Simulation summary

compound; case; method; remark; Fermi level above the 4H-SiC VBM at which charge states -1 and -2 have equal formation energy [eV]
interstitial C atom close to the interface between SiO2 and 4H-SiC(11-20); 0.9 Å into the amorphous SiO2 from interface 1, bonded to 1 C + 1 O at charge +2, bonded to 1 O at charge -2; HISS; "one site in one model; a metastable level in HSE06; includes a wider rearrangement of the stack; the defect moves or rebonds away from this site; not converged with the cell's size; its depth differs with its charge; the same calculation in HSE06 missed its lab check"; 3.03